Simulation summary

HfZrS2Se2 [C2/m] by r2SCAN (remark: doubtful: it includes the strain energy of another functional's geometry) => formation energy -1.69 eV/atom
AuPdSn [P4/nmm, No. 129] by PBEsol (remark: without LO-TO splitting) => highest zone-center phonon frequency 172 cm-1
TiVS$_{2}$Te$_{2}$ [P$\bar{6}$m2, No. 187], in the TiMoS$_{2}$Te$_{2}$ lattice by r²SCAN+rVV10 (remark: without LO-TO splitting) => highest zone-center phonon frequency 368 cm-1
InB$_{3}$N$_{4}$ [Cm, No. 8] by OFR2 => volume 8.7 Å³/atom
LiHfRhSi [F$\bar{4}$3m, No. 216] by PET-OMAD-S (machine-learned potential) => formation energy -0.77 eV/atom
HfZr$_{3}$P$_{2}$ [I4mm, No. 107] by r2SCAN => resistivity from phonons at 300 K (in the basal plane) 32.64 μΩ cm, resistivity from phonons at 300 K (along c) 58.34 μΩ cm, electron-phonon coupling constant λ 0.597, electrons' mean free path at 300 K 4.344 nm
AlPd$_{2}$ [I4/mmm, No. 139] by HSE06 => computed band gap 0.00 eV
Pb$_{2}$IrRhN$_{2}$ [Pmmm, No. 47] by HISS => lowest optical phonon at the zone centre (negative if imaginary) -27.75 cm⁻¹
Cd$_{4}$LaY [F$\bar{4}$3m, No. 216], in the Mg$_{4}$LaY lattice by PBEsol => density of states within about 0.2 eV of the Fermi level 0.992 states/eV per atom
MgAu$_{2}$SnSSe$_{3}$ [Cm, No. 8] by r2SCAN => mean electron effective mass 0.13 m_e
CaLaNi2Si4 [Amm2], at 6 GPa by r²SCAN+rVV10 => volume 16.4 Å³/atom
VCrW [I4mm] by HSE06 (remark: without LO-TO splitting) => highest zone-center phonon frequency 369 cm-1